Simulation summary

Task: estimate the DFT-LDA result for the palladium zinc arsenide PdZnAs (F-43m, No. 216).
Answer: density of states within about 0.4 eV of the Fermi energy 0.336 states/eV per atom

Q: What does r2SCAN meta-GGA give for Co6Zn3Si2Ge (Cmmm, No. 65) (under biaxial strain of +1% in the (001) plane)?
A: The unit-cell edge length a is 3.951 Å, the lattice parameter b is 11.88 Å, the c is 5.670 Å, the ρ is 8.472 g cm⁻³, the average nearest-neighbor distance is 2.379 Å and the shortest Co–neighbor distance in the first coordination shell is 2.328 Å.

Q: What does GGA-PBEsol give for CdZn3SeTe2S (Pm, No. 6)?
A: The directionally averaged hole effective mass (harmonic mean) is 0.176 m0, the isotropic shear modulus μ (Hill approximation) is 22.81 GPa, the Young's modulus (Voigt–Reuss–Hill average) is 60.12 GPa, the maximum zone-centre vibrational frequency of the computational cell is 273.8 1/cm, the energy of mixing ΔE_mix (reference states: CdZn3SeTe3 and CdZn3SeS3, both in space group Amm2) is 23.49 meV/atom and the Poisson's ratio (Hill) is 0.318.

Task: estimate the r2SCAN meta-GGA result for the tantalum niobium molybdenum carbide TaNbMo2C3 (R3m, No. 160).
Answer: volume per atom 12 Å3/atom